Within PBEsol, V2MoMn (No. 51) is found to have a bulk elastic modulus of 249 GPa.

Ti6MoCo5 (No. 71) was studied in EAM (force field), where its bulk elastic modulus equals 127 GPa.